Relaxed structures from a DFT study of Sb on Se's site in free-standing monolayer 1T-ZrSe2

They can include metastable forms and reference structures, such as a clean host or a free molecule. Learned potentials proposed many of the starting structures, and made any amorphous part.

A slab (SbSe71Zr36, charge -2, net moment 1 μB), relaxed in r2SCAN+rVV10:
108
Lattice="22.7573 0 0 -11.3786 19.7084 0 0 0 19" pbc="T T F"
Se 9.48 1.089 7.728
Se 13.281 1.089 7.725
Se 7.583 4.373 7.723
Se 11.381 4.374 7.717
Se 15.18 4.373 7.723
Se 5.68 7.665 7.725
Se 9.482 7.664 7.701
Se 13.281 7.664 7.704
Se 17.082 7.665 7.723
Se 0.001 10.948 7.738
Se -3.782 10.951 7.723
Se 3.787 10.951 7.722
Se 7.581 10.955 7.713
Se 11.381 10.954 7.697
Se 15.18 10.954 7.714
Se -5.683 14.243 7.725
Se -1.893 14.236 7.724
Se 1.897 14.236 7.727
Se 5.687 14.243 7.721
Se 9.479 14.246 7.721
Se 13.283 14.245 7.718
Se -7.58 17.537 7.75
Se -3.793 17.522 7.737
Se 0.003 17.52 7.724
Se 3.797 17.522 7.736
Se 7.586 17.537 7.749
Se 1.887 1.103 7.828
Se 5.678 1.087 7.753
Se 17.082 1.087 7.755
Se 20.873 1.103 7.827
Se 0.002 4.369 7.829
Se 3.774 4.369 7.773
Se 18.987 4.369 7.774
Se -1.879 7.66 7.756
Se 1.884 7.66 7.754
Se 11.381 17.544 7.769
Zr 7.587 0.004 9.307
Zr 11.383 0.001 9.296
Zr 15.18 0.003 9.307
Zr 5.661 3.286 9.305
Zr 9.473 3.285 9.285
Zr 13.287 3.284 9.285
Zr 17.099 3.284 9.306
Zr -3.779 6.548 9.307
Zr 3.779 6.549 9.306
Zr 7.581 6.569 9.273
Zr 11.38 6.568 9.267
Zr 15.178 6.568 9.274
Zr -5.683 9.849 9.285
Zr -1.897 9.85 9.31
Zr 1.902 9.849 9.309
Zr 5.688 9.848 9.283
Zr 9.482 9.858 9.265
Zr 13.28 9.858 9.266
Zr -7.589 13.148 9.282
Zr -3.793 13.136 9.295
Zr 0.004 13.135 9.294
Zr 3.799 13.135 9.295
Zr 7.593 13.148 9.282
Zr 11.38 13.145 9.269
Zr -9.495 16.446 9.302
Zr -5.692 16.421 9.306
Zr -1.896 16.421 9.293
Zr 1.901 16.422 9.293
Zr 5.698 16.421 9.306
Zr 9.5 16.447 9.301
Zr 0.005 0.035 9.428
Zr 3.792 0.001 9.358
Zr 18.975 0 9.358
Zr -1.864 3.267 9.432
Zr 1.868 3.269 9.43
Zr -0.001 6.566 9.363
Se 9.489 5.479 10.841
Se 13.274 5.479 10.844
Se 7.596 8.758 10.845
Se 11.381 8.757 10.83
Se 15.166 8.757 10.845
Se 5.697 12.038 10.85
Se 9.489 12.036 10.843
Se 13.274 12.035 10.84
Se 3.856 2.173 10.931
Se 7.606 2.19 10.863
Se 11.382 2.192 10.853
Se 15.158 2.19 10.863
Se 18.907 2.172 10.932
Se -1.911 5.531 10.932
Se 1.917 5.53 10.93
Se 5.707 5.481 10.866
Se 17.057 5.481 10.865
Se -3.802 8.769 10.865
Se 0.003 8.789 10.895
Se 3.807 8.769 10.864
Se -5.691 12.039 10.853
Se -1.895 12.049 10.865
Se 1.901 12.05 10.868
Se -7.577 15.309 10.862
Se -3.784 15.321 10.867
Se 0.003 15.326 10.859
Se 3.789 15.321 10.866
Se 7.584 15.309 10.861
Se 11.381 15.309 10.864
Se -9.437 18.565 10.928
Se -5.66 18.595 10.888
Se -1.887 18.608 10.865
Se 1.892 18.608 10.863
Se 5.664 18.594 10.89
Se 9.442 18.565 10.926
Sb 0.004 2.184 11.303

A slab (SbSe71Zr36, charge +2, net moment 1 μB), relaxed in HSE06:
108
Lattice="22.7534 0 0 -11.3767 19.705 0 0 0 19" pbc="T T F"
Se 1.973 1.104 7.607
Se 20.808 1.151 7.674
Se 11.398 17.318 7.708
Se 5.8 1.145 7.804
Se -0.014 4.362 7.789
Se 3.93 4.456 7.789
Se 18.799 4.488 7.827
Se 7.57 17.463 7.827
Se 16.997 1.148 7.883
Se 1.929 7.669 7.927
Se -7.594 17.456 7.866
Se -3.773 17.499 7.922
Se 3.776 17.506 7.916
Se 9.519 1.13 7.961
Se 13.259 1.138 7.979
Se 7.676 4.438 7.974
Se 15.143 4.43 8.044
Se -1.949 7.676 7.96
Se 5.728 7.669 8.013
Se -3.829 10.93 8.042
Se -0.004 10.936 7.978
Se 3.816 10.926 7.997
Se 9.498 14.144 7.982
Se 13.274 14.136 8.003
Se -5.715 14.177 8.015
Se -1.904 14.207 7.982
Se 1.895 14.208 7.97
Se 5.698 14.185 7.961
Se 0.003 17.516 7.956
Se 11.405 4.423 8.058
Se 9.517 7.68 8.092
Se 13.275 7.683 8.133
Se 17.024 7.683 8.075
Se 7.614 10.912 8.051
Se 11.397 10.928 8.114
Se 15.149 10.939 8.115
Zr 11.366 19.605 8.906
Zr 2.025 3.324 9.109
Zr 20.643 3.396 9.131
Zr 3.894 0.029 9.21
Zr 7.559 19.684 9.307
Zr 5.755 3.307 9.421
Zr 0.007 6.563 9.408
Zr 13.262 16.303 9.386
Zr 9.454 16.397 9.419
Zr 3.82 6.601 9.525
Zr 1.892 9.847 9.527
Zr -1.88 9.861 9.544
Zr 0.007 13.134 9.548
Zr 3.786 13.127 9.541
Zr -5.668 16.423 9.474
Zr -1.886 16.413 9.513
Zr 1.893 16.408 9.511
Zr 5.672 16.408 9.454
Zr -3.74 19.698 9.468
Zr 0.019 19.694 9.526
Zr 3.787 19.683 9.472
Zr 9.496 3.285 9.583
Zr 13.245 3.283 9.607
Zr 16.979 3.269 9.55
Zr -3.819 6.636 9.593
Zr 7.607 6.579 9.623
Zr 5.695 9.863 9.592
Zr -3.775 13.142 9.569
Zr 7.573 13.134 9.564
Zr 11.387 6.574 9.687
Zr 15.158 6.573 9.692
Zr 9.478 9.839 9.673
Zr 13.27 9.849 9.723
Zr -5.696 9.868 9.658
Zr -7.558 13.121 9.67
Zr 11.344 13.098 9.656
Se 9.589 18.727 10.777
Se 3.755 2.167 10.854
Se 19.107 2.178 10.884
Se -1.848 5.307 10.935
Se 1.857 5.284 10.908
Se -5.759 18.671 10.946
Se -9.574 18.91 10.865
Se 7.608 15.39 11.042
Se 11.384 15.437 11.04
Se 5.763 18.634 10.974
Se 15.207 2.139 11.114
Se 7.544 2.17 11.052
Se 11.378 2.155 11.141
Se 5.655 5.415 11.074
Se 17.11 5.426 11.147
Se 0.012 8.67 11.057
Se 3.765 8.71 11.113
Se -1.881 12.031 11.12
Se 1.897 12.02 11.101
Se 5.676 12.052 11.134
Se 0.004 15.332 11.088
Se 3.818 15.346 11.064
Se -7.635 15.437 11.068
Se -3.809 15.366 11.085
Se -1.914 18.613 11.069
Se 1.921 18.603 11.07
Se 9.461 5.442 11.19
Se 13.278 5.438 11.224
Se -3.745 8.737 11.169
Se 7.558 8.751 11.195
Se -5.66 12.07 11.201
Se 9.452 12.079 11.198
Se 13.268 12.084 11.23
Se 11.363 8.755 11.258
Se 15.196 8.759 11.251
Sb 0.624 1.54 11.393

A slab (SbSe71Zr36, charge +1, net moment 2 μB), relaxed in HSE06:
108
Lattice="22.7534 0 0 -11.3767 19.705 0 0 0 19" pbc="T T F"
Se 1.924 1.077 7.692
Se 20.829 1.079 7.699
Se -0.001 4.41 7.699
Se 3.893 4.436 7.792
Se 18.861 4.436 7.803
Se 11.377 17.399 7.794
Se 5.73 1.116 7.852
Se 9.496 1.118 7.931
Se 13.263 1.119 7.937
Se 17.026 1.118 7.863
Se 7.612 4.4 7.948
Se -1.937 7.685 7.862
Se 1.936 7.685 7.858
Se 5.721 7.672 7.949
Se -3.819 10.943 7.937
Se 3.82 10.945 7.933
Se 0 10.953 7.902
Se -5.701 14.205 7.932
Se -1.901 14.225 7.92
Se 1.903 14.227 7.921
Se 5.704 14.208 7.934
Se 13.268 14.196 7.95
Se -7.583 17.468 7.852
Se -3.783 17.509 7.895
Se 0.002 17.522 7.92
Se 3.787 17.511 7.902
Se 7.586 17.47 7.859
Se 11.381 4.398 7.985
Se 15.146 4.4 7.958
Se 9.493 7.667 8.005
Se 13.267 7.666 8.011
Se 17.034 7.671 7.959
Se 7.604 10.936 7.982
Se 11.38 10.934 8.006
Se 15.153 10.934 7.986
Se 9.488 14.198 7.95
Zr 1.959 3.318 9.129
Zr 20.794 3.319 9.139
Zr 11.379 19.635 9.13
Zr 0.002 6.586 9.342
Zr -7.565 19.693 9.333
Zr 7.57 19.694 9.343
Zr -5.677 16.416 9.449
Zr -3.783 19.697 9.448
Zr 5.709 3.277 9.458
Zr 9.486 3.284 9.528
Zr 13.267 3.284 9.536
Zr 17.044 3.278 9.47
Zr -3.796 6.589 9.47
Zr 3.799 6.587 9.46
Zr 7.59 6.569 9.549
Zr -5.691 9.857 9.536
Zr -1.893 9.86 9.458
Zr 1.895 9.861 9.454
Zr 5.693 9.856 9.529
Zr -7.581 13.132 9.531
Zr -3.788 13.136 9.493
Zr 0.001 13.14 9.476
Zr 3.792 13.136 9.493
Zr 7.585 13.133 9.529
Zr -9.466 16.406 9.459
Zr -1.892 16.418 9.474
Zr 1.894 16.418 9.477
Zr 5.68 16.416 9.456
Zr 9.467 16.409 9.462
Zr 0.002 19.701 9.492
Zr 3.787 19.697 9.457
Zr 11.378 6.571 9.579
Zr 15.166 6.57 9.56
Zr 9.483 9.85 9.574
Zr 13.271 9.851 9.579
Zr 11.377 13.131 9.55
Se 3.667 2.191 10.879
Se 19.091 2.192 10.889
Se -1.834 5.36 10.889
Se 1.839 5.358 10.883
Se -9.545 18.718 10.88
Se 9.551 18.716 10.884
Se 7.544 2.171 11.04
Se 5.643 5.444 11.04
Se 0.003 8.7 10.98
Se 3.76 8.728 11.044
Se -1.887 12.028 11.039
Se 1.89 12.026 11.038
Se -3.801 15.341 11.035
Se 0 15.325 11.039
Se 3.802 15.338 11.038
Se -7.589 15.37 11.042
Se 7.593 15.367 11.045
Se 11.38 15.379 11.042
Se -5.736 18.637 10.972
Se -1.913 18.61 11.034
Se 1.912 18.609 11.039
Se 5.739 18.636 10.981
Se 11.376 2.171 11.082
Se 15.21 2.171 11.051
Se 17.113 5.445 11.051
Se 9.466 5.455 11.113
Se 13.285 5.456 11.12
Se -3.756 8.73 11.051
Se 7.565 8.753 11.112
Se 11.376 8.757 11.141
Se 15.19 8.755 11.12
Se 5.676 12.048 11.08
Se -5.673 12.051 11.083
Se 9.475 12.061 11.113
Se 13.281 12.062 11.115
Sb 0.008 2.184 11.308

A slab (SbSe71Zr36, charge +1), relaxed in HSE06:
108
Lattice="22.7534 0 0 -11.3767 19.705 0 0 0 19" pbc="T T F"
Se 1.976 1.131 7.656
Se 20.776 1.158 7.701
Se 11.415 17.368 7.739
Se 5.772 1.123 7.819
Se 3.901 4.431 7.825
Se 7.551 17.473 7.784
Se 9.502 1.109 7.935
Se 13.25 1.128 7.949
Se 16.995 1.141 7.881
Se 0.004 4.358 7.871
Se 7.698 4.432 7.915
Se 18.873 4.446 7.907
Se 1.904 7.655 7.932
Se 5.719 7.667 7.948
Se 9.507 14.137 7.923
Se 1.875 14.2 7.938
Se 5.682 14.183 7.897
Se -7.603 17.493 7.921
Se -3.793 17.499 7.937
Se -0.016 17.51 7.938
Se 3.76 17.503 7.882
Se 11.431 4.415 8.007
Se 15.177 4.42 8.032
Se -1.935 7.65 8.008
Se 9.54 7.685 8.015
Se -0.016 10.922 7.978
Se 3.798 10.919 7.95
Se 7.616 10.904 7.977
Se -5.718 14.189 8.034
Se -1.918 14.205 7.98
Se 13.292 14.167 7.999
Se 13.307 7.684 8.095
Se 17.064 7.665 8.09
Se -3.82 10.924 8.055
Se 11.425 10.938 8.064
Se 15.173 10.948 8.11
Zr 11.353 19.682 8.976
Zr 3.86 0.067 9.301
Zr 1.971 3.297 9.279
Zr 20.705 3.329 9.262
Zr 7.556 19.658 9.334
Zr 5.697 3.304 9.385
Zr 13.244 16.314 9.405
Zr 5.664 16.392 9.409
Zr 9.453 16.432 9.359
Zr 3.787 19.68 9.447
Zr 7.626 0.016 9.484
Zr 9.466 3.289 9.526
Zr 0.032 6.548 9.476
Zr 3.84 6.583 9.495
Zr 7.614 6.565 9.529
Zr 1.902 9.834 9.516
Zr 5.704 9.86 9.526
Zr 0.004 13.128 9.533
Zr 3.786 13.115 9.493
Zr 7.583 13.146 9.483
Zr -5.686 16.448 9.503
Zr -1.901 16.418 9.512
Zr 1.882 16.405 9.476
Zr 0.016 19.7 9.507
Zr 16.997 3.25 9.559
Zr 13.237 3.277 9.571
Zr -3.792 6.598 9.635
Zr 11.398 6.568 9.617
Zr -1.878 9.849 9.564
Zr 9.476 9.834 9.592
Zr -3.78 13.145 9.576
Zr 11.336 13.104 9.609
Zr 15.174 6.556 9.669
Zr 13.273 9.849 9.688
Zr -5.69 9.853 9.662
Zr -7.556 13.126 9.677
Se 9.508 18.643 10.791
Se 19.069 2.131 10.94
Se 3.893 2.185 10.925
Se 7.588 2.185 11.035
Se -1.832 5.303 11.021
Se 1.901 5.358 10.977
Se 5.695 5.446 11.036
Se 3.812 15.332 11.02
Se 7.592 15.361 10.98
Se 11.359 15.429 11.019
Se 1.911 18.591 11.042
Se 5.725 18.598 10.959
Se -5.748 18.669 10.988
Se -9.643 19.054 10.951
Se 15.194 2.123 11.096
Se 11.385 2.16 11.102
Se 9.465 5.455 11.122
Se 0.031 8.696 11.083
Se 3.798 8.723 11.075
Se 7.576 8.753 11.117
Se -1.876 12.036 11.122
Se 1.908 12.025 11.075
Se 5.685 12.047 11.064
Se 9.443 12.075 11.131
Se 0.007 15.328 11.069
Se -7.65 15.435 11.089
Se -3.805 15.363 11.095
Se -1.908 18.614 11.063
Se 13.268 5.438 11.184
Se 17.095 5.414 11.163
Se -3.744 8.734 11.188
Se 11.357 8.751 11.196
Se 15.188 8.751 11.232
Se -5.663 12.066 11.206
Se 13.25 12.076 11.202
Sb 0.454 1.704 11.344

A slab (SbSe71Zr36, net moment 1 μB), relaxed in HSE06:
108
Lattice="22.7534 0 0 -11.3767 19.705 0 0 0 19" pbc="T T F"
Se 1.9 1.093 7.733
Se 20.821 1.084 7.738
Se -0.007 4.393 7.748
Se 3.852 4.416 7.748
Se 5.702 1.099 7.783
Se 9.484 1.101 7.821
Se 13.262 1.104 7.828
Se 17.042 1.099 7.806
Se 7.613 4.388 7.808
Se 11.389 4.389 7.844
Se 18.937 4.392 7.813
Se -1.917 7.663 7.833
Se 1.898 7.678 7.784
Se 5.714 7.683 7.801
Se 9.506 7.671 7.837
Se -0.012 10.948 7.824
Se 3.795 10.95 7.812
Se 7.601 10.946 7.83
Se -1.91 14.226 7.837
Se 1.887 14.227 7.823
Se 5.685 14.22 7.813
Se 9.486 14.209 7.826
Se -7.596 17.498 7.816
Se -3.798 17.51 7.822
Se -0.011 17.516 7.825
Se 3.778 17.512 7.811
Se 7.567 17.499 7.787
Se 11.374 17.469 7.78
Se 15.167 4.39 7.852
Se 13.29 7.669 7.872
Se 17.072 7.658 7.876
Se -3.808 10.942 7.859
Se 11.396 10.947 7.861
Se 15.173 10.945 7.88
Se -5.701 14.22 7.854
Se 13.277 14.232 7.858
Zr 22.73 -0.002 9.243
Zr 1.915 3.303 9.241
Zr 3.797 0.014 9.326
Zr 5.686 3.294 9.347
Zr 20.859 3.264 9.277
Zr 3.796 6.568 9.339
Zr 7.584 0.006 9.37
Zr 11.373 0.001 9.389
Zr 9.478 3.288 9.39
Zr 13.275 3.282 9.406
Zr 17.071 3.266 9.393
Zr -3.782 6.558 9.425
Zr 0.019 6.572 9.35
Zr 7.591 6.574 9.372
Zr 11.381 6.568 9.416
Zr 15.173 6.56 9.438
Zr -5.687 9.849 9.442
Zr -1.891 9.848 9.395
Zr 1.902 9.854 9.369
Zr 5.69 9.85 9.378
Zr 9.481 9.856 9.405
Zr 13.273 9.852 9.443
Zr -7.588 13.14 9.436
Zr -3.794 13.138 9.413
Zr -0.003 13.135 9.39
Zr 3.792 13.134 9.382
Zr 7.585 13.14 9.385
Zr 11.369 13.141 9.415
Zr -5.694 16.43 9.387
Zr -1.902 16.421 9.391
Zr 1.889 16.418 9.379
Zr 5.68 16.412 9.364
Zr 9.467 16.433 9.359
Zr 13.261 16.43 9.404
Zr 3.784 19.7 9.373
Zr 7.568 19.689 9.356
Se 3.775 2.195 10.879
Se 7.569 2.194 10.931
Se 18.992 2.169 10.905
Se -1.839 5.398 10.921
Se 1.907 5.472 10.881
Se 5.682 5.473 10.915
Se 0.014 8.741 10.933
Se 3.793 8.75 10.924
Se 7.579 8.754 10.949
Se 1.896 12.034 10.942
Se 5.684 12.041 10.942
Se -0.003 15.326 10.949
Se 3.789 15.325 10.937
Se 7.576 15.333 10.932
Se -5.71 18.634 10.923
Se -1.909 18.616 10.945
Se 1.893 18.606 10.943
Se 5.686 18.603 10.926
Se 9.474 18.62 10.885
Se -9.525 18.699 10.901
Se 11.371 2.185 10.956
Se 15.175 2.173 10.954
Se 17.084 5.449 10.976
Se 9.471 5.473 10.956
Se 13.272 5.463 10.983
Se -3.768 8.741 10.982
Se 11.369 8.756 10.983
Se 15.175 8.752 11.001
Se -5.684 12.048 10.991
Se -1.891 12.038 10.961
Se 9.471 12.048 10.966
Se 13.266 12.053 10.991
Se -3.8 15.339 10.958
Se -7.596 15.359 10.97
Se 11.361 15.351 10.951
Sb 0.078 2.19 11.267

A slab (SbSe71Zr36, net moment 1 μB), relaxed in HSE06:
108
Lattice="22.7534 0 0 -11.3767 19.705 0 0 0 19" pbc="T T F"
Se 1.97 1.132 7.66
Se 20.775 1.16 7.698
Se 11.411 17.383 7.72
Se 5.761 1.124 7.804
Se 3.896 4.428 7.803
Se 3.762 17.511 7.847
Se 7.55 17.485 7.768
Se 9.499 1.11 7.906
Se 13.252 1.126 7.916
Se 17.002 1.138 7.863
Se 0.002 4.356 7.863
Se 7.691 4.43 7.886
Se 18.881 4.439 7.879
Se 1.901 7.654 7.898
Se 5.716 7.668 7.91
Se -0.017 10.925 7.922
Se 3.795 10.923 7.907
Se 7.612 10.91 7.924
Se -1.92 14.213 7.928
Se 1.877 14.208 7.894
Se 5.679 14.194 7.858
Se 9.503 14.151 7.886
Se -7.608 17.509 7.903
Se -3.798 17.508 7.899
Se -0.016 17.518 7.9
Se 11.429 4.413 7.961
Se 15.179 4.416 7.992
Se -1.929 7.649 7.971
Se 9.535 7.686 7.965
Se 13.308 7.685 8.041
Se 17.067 7.666 8.037
Se -3.816 10.93 8.004
Se 11.421 10.945 8.011
Se 15.174 10.954 8.045
Se -5.717 14.203 7.988
Se 13.289 14.179 7.953
Zr 11.345 19.682 8.983
Zr 3.858 0.073 9.301
Zr 1.974 3.304 9.277
Zr 20.704 3.332 9.26
Zr 9.446 16.43 9.339
Zr 7.55 19.661 9.328
Zr 5.702 3.311 9.368
Zr 3.781 13.119 9.448
Zr 7.579 13.146 9.441
Zr 13.244 16.313 9.378
Zr 1.876 16.408 9.438
Zr 5.657 16.394 9.383
Zr 3.782 19.684 9.425
Zr 7.627 0.017 9.458
Zr 11.39 -0.001 9.474
Zr 9.471 3.294 9.493
Zr 13.24 3.282 9.533
Zr 16.995 3.255 9.529
Zr 0.029 6.554 9.451
Zr 3.837 6.591 9.464
Zr 7.615 6.571 9.49
Zr 1.897 9.842 9.474
Zr 9.478 9.837 9.542
Zr -1.881 9.854 9.519
Zr 5.703 9.865 9.482
Zr -3.782 13.147 9.527
Zr -0.001 13.131 9.482
Zr -5.689 16.448 9.472
Zr -1.902 16.418 9.471
Zr -3.796 6.606 9.594
Zr 11.399 6.573 9.567
Zr 15.173 6.563 9.618
Zr -5.689 9.856 9.608
Zr 13.274 9.853 9.629
Zr -7.557 13.123 9.622
Zr 11.335 13.105 9.56
Se 9.5 18.637 10.784
Se 19.054 2.138 10.93
Se 3.896 2.197 10.915
Se 5.715 18.596 10.945
Se 7.592 2.19 11.013
Se -1.84 5.321 11.003
Se 1.903 5.374 10.958
Se 5.698 5.461 11.008
Se 0.025 8.708 11.045
Se 3.795 8.734 11.042
Se 1.903 12.032 11.033
Se 5.68 12.049 11.02
Se 0.002 15.328 11.035
Se 3.802 15.329 10.985
Se 7.585 15.356 10.957
Se 11.357 15.42 10.988
Se -1.908 18.613 11.032
Se 1.902 18.592 11.011
Se -5.745 18.668 10.969
Se -9.649 19.06 10.952
Se 15.188 2.132 11.073
Se 11.383 2.166 11.067
Se 13.266 5.448 11.14
Se 17.086 5.426 11.122
Se 9.467 5.464 11.08
Se 7.575 8.76 11.071
Se -1.882 12.041 11.073
Se 9.443 12.076 11.086
Se 13.248 12.076 11.147
Se -7.652 15.43 11.06
Se -3.807 15.36 11.054
Se -3.75 8.743 11.151
Se 11.358 8.757 11.15
Se 15.182 8.756 11.177
Se -5.667 12.069 11.156
Sb 0.446 1.716 11.34

A slab (SbSe71Zr36, charge -1), relaxed in HSE06:
108
Lattice="22.7534 0 0 -11.3767 19.705 0 0 0 19" pbc="T T F"
Se 9.478 1.083 7.731
Se 13.278 1.084 7.731
Se 7.58 4.367 7.724
Se 11.379 4.368 7.713
Se 15.178 4.366 7.724
Se 5.676 7.661 7.723
Se 9.478 7.66 7.698
Se 13.279 7.659 7.698
Se 17.079 7.661 7.724
Se -3.781 10.948 7.73
Se 0.001 10.943 7.742
Se 3.783 10.947 7.729
Se 7.578 10.951 7.711
Se 11.379 10.951 7.698
Se 15.179 10.95 7.713
Se -5.681 14.238 7.731
Se -1.894 14.231 7.734
Se 1.896 14.231 7.733
Se 5.684 14.239 7.729
Se 9.476 14.241 7.723
Se 13.281 14.241 7.724
Se -3.793 17.515 7.744
Se 0.001 17.514 7.734
Se 3.797 17.516 7.743
Se 1.887 1.098 7.835
Se 5.675 1.082 7.76
Se 17.081 1.082 7.76
Se 20.868 1.1 7.835
Se 0 4.366 7.835
Se 3.772 4.364 7.775
Se 18.985 4.364 7.776
Se -1.879 7.655 7.759
Se 1.879 7.654 7.759
Se -7.58 17.532 7.76
Se 7.584 17.534 7.759
Se 11.379 17.538 7.775
Zr 7.583 0.005 9.309
Zr 11.379 0.004 9.297
Zr 15.175 0.006 9.309
Zr 5.655 3.281 9.305
Zr 9.47 3.285 9.28
Zr 13.283 3.284 9.281
Zr 17.097 3.283 9.304
Zr -3.774 6.54 9.304
Zr 3.777 6.54 9.303
Zr 7.578 6.562 9.262
Zr 11.379 6.565 9.255
Zr 15.178 6.563 9.263
Zr -5.684 9.842 9.281
Zr -1.899 9.844 9.309
Zr 1.9 9.845 9.307
Zr 5.686 9.842 9.279
Zr 9.478 9.854 9.254
Zr 13.277 9.854 9.254
Zr -7.59 13.146 9.28
Zr -3.795 13.131 9.297
Zr 0.001 13.133 9.294
Zr 3.799 13.132 9.295
Zr 7.593 13.147 9.279
Zr 11.378 13.145 9.263
Zr -9.496 16.45 9.305
Zr -5.694 16.418 9.309
Zr -1.897 16.421 9.296
Zr 1.9 16.421 9.295
Zr 5.697 16.42 9.308
Zr 9.498 16.451 9.304
Zr 0.002 0.044 9.432
Zr 3.789 0 9.364
Zr 18.968 0.002 9.364
Zr -1.86 3.262 9.434
Zr 1.86 3.262 9.431
Zr 0.001 6.56 9.363
Se 11.379 2.195 10.844
Se 9.486 5.482 10.828
Se 13.27 5.482 10.829
Se 7.596 8.757 10.828
Se 11.378 8.757 10.815
Se 15.16 8.756 10.829
Se -5.692 12.037 10.844
Se 5.695 12.037 10.841
Se 9.487 12.033 10.828
Se 13.268 12.032 10.829
Se 3.856 2.175 10.926
Se 7.605 2.193 10.857
Se 15.152 2.193 10.858
Se 18.901 2.175 10.927
Se -1.915 5.532 10.926
Se 1.916 5.532 10.925
Se 5.707 5.483 10.855
Se 17.049 5.482 10.857
Se -3.804 8.769 10.857
Se 0.001 8.788 10.886
Se 3.807 8.77 10.856
Se -1.896 12.048 10.86
Se 1.899 12.048 10.859
Se -7.578 15.305 10.858
Se -3.785 15.32 10.861
Se 0.002 15.325 10.856
Se 3.788 15.32 10.859
Se 7.581 15.306 10.857
Se 11.378 15.305 10.856
Se -9.437 18.562 10.926
Se -5.66 18.593 10.887
Se -1.887 18.606 10.861
Se 1.89 18.606 10.86
Se 5.663 18.593 10.886
Se 9.439 18.562 10.926
Sb 0.002 2.186 11.302

A slab (SbSe71Zr36, charge +2, net moment 1 μB), relaxed in rev-vdW-DF2:
108
Lattice="22.6628 0 0 -11.3314 19.6266 0 0 0 19" pbc="T T F"
Se 1.962 1.048 7.573
Se 20.742 1.129 7.701
Se -0.051 4.371 7.704
Se 5.771 1.142 7.825
Se 3.965 4.472 7.759
Se 18.678 4.48 7.847
Se 11.33 17.223 7.753
Se -7.546 17.326 7.821
Se 16.921 1.152 7.947
Se 1.941 7.656 7.925
Se -3.744 17.425 7.938
Se 7.561 17.386 7.918
Se 9.487 1.156 8.03
Se -1.979 7.665 7.951
Se 0.001 10.898 7.996
Se -5.7 14.1 8.025
Se -1.892 14.149 8.003
Se 1.904 14.163 8.02
Se 3.779 17.444 7.992
Se 0.018 17.46 8.003
Se 13.208 1.151 8.061
Se 7.647 4.44 8.058
Se 15.05 4.417 8.124
Se 5.726 7.656 8.096
Se 16.919 7.651 8.124
Se -3.835 10.88 8.061
Se 3.826 10.892 8.058
Se 13.198 14.049 8.052
Se 5.698 14.134 8.055
Se 9.45 14.108 8.091
Se 11.335 4.417 8.179
Se 9.465 7.645 8.226
Se 13.184 7.649 8.242
Se 7.602 10.873 8.171
Se 11.329 10.873 8.222
Se 15.062 10.865 8.174
Zr 2.004 3.327 8.958
Zr 11.34 19.494 8.952
Zr 20.551 3.398 9.125
Zr -7.462 19.567 9.188
Zr 5.745 3.306 9.441
Zr -0.005 6.56 9.379
Zr 13.227 16.266 9.436
Zr 7.534 19.618 9.371
Zr -5.634 16.327 9.506
Zr -3.741 19.608 9.507
Zr 16.909 3.26 9.635
Zr -3.812 6.621 9.635
Zr 3.791 6.573 9.574
Zr -1.886 9.827 9.574
Zr 1.871 9.818 9.567
Zr -3.757 13.078 9.607
Zr 0.009 13.088 9.594
Zr 3.776 13.084 9.629
Zr -1.879 16.347 9.558
Zr 1.887 16.346 9.592
Zr 9.423 16.324 9.569
Zr 5.651 16.365 9.561
Zr 0.011 19.609 9.609
Zr 3.765 19.615 9.57
Zr 9.456 3.257 9.722
Zr 13.182 3.273 9.737
Zr 5.656 9.822 9.706
Zr 16.973 9.84 9.736
Zr -7.536 13.076 9.713
Zr 7.542 13.084 9.703
Zr 11.334 6.55 9.849
Zr 15.099 6.544 9.797
Zr 7.574 6.567 9.781
Zr 9.437 9.814 9.835
Zr 13.212 9.804 9.845
Zr 11.321 13.05 9.774
Se 3.586 2.116 10.894
Se 1.797 5.199 10.883
Se -9.481 18.721 10.889
Se 9.615 18.741 10.878
Se 19.064 2.198 10.95
Se -1.818 5.285 10.953
Se -5.754 18.584 10.985
Se 7.443 2.139 11.139
Se 0.007 8.613 11.095
Se -3.793 15.3 11.148
Se -7.576 15.373 11.133
Se -1.929 18.527 11.149
Se 5.765 18.582 11.088
Se 15.162 2.128 11.237
Se 5.574 5.346 11.161
Se 17.059 5.413 11.244
Se -3.709 8.699 11.238
Se 3.72 8.65 11.202
Se -1.875 11.978 11.179
Se 1.874 11.962 11.181
Se -0.002 15.265 11.167
Se 3.798 15.292 11.179
Se 7.587 15.349 11.196
Se 11.376 15.393 11.155
Se 1.909 18.528 11.178
Se 11.315 2.124 11.282
Se -5.629 12.032 11.277
Se 5.632 12.013 11.266
Se 13.235 12.054 11.348
Sb 0.871 1.669 11.383
Se 9.397 5.405 11.354
Se 13.234 5.408 11.377
Se 7.5 8.716 11.358
Se 11.327 8.724 11.427
Se 15.15 8.73 11.376
Se 9.421 12.044 11.354
